otherwise hydrogen-covered silicon (110) face, band of the Si-H stretch of SiH bonded to Ge and two Si (one mode per cell) at the reacting site after the step Cl* + H* → HCl(g) (at two bonded surface atoms (Si-Cl and Ge-H)), 1.3 nm² cell / DFT (PBEsol) (remark: not checked against measurements; the product may have lower forms) / IR intensity per cell with the field normal to the surface 6.7 km/mol
amorphous SiO2 with 4.1 OH per nm², band of the Si-O stretch of OH bonded to Si (mixed with the motion of the slab's own bonds; bend of OH bonded to Si; one mode per cell) at the reacting site after the step O-H* + O-SiCl3* → (O)2SiCl2* + HCl (earlier: SiCl4 binds at O-H and loses Cl as HCl), 1.5 nm² cell / DFT (PBEsol) (remark: not checked against measurements; one small patch, and a learned potential made the glass; the product may have lower forms) / IR intensity per cell with the field normal to the surface 19 km/mol
β-Si3N4(0001) (NH2: 6.0 nm⁻², NH: 6.0 nm⁻²), band of the C-H stretch of CH2 bonded to C and N (the lower in wavenumber of 2 such; 4 modes per cell) at the reacting site after the step N-H* + Hf(NEtMe)4 → N-Hf(NEtMe)3* + HNEtMe, 1.5 nm² cell / r2SCAN+rVV10 (remark: not checked against measurements; the product may have lower forms) / IR intensity per cell with the field normal to the surface 24 km/mol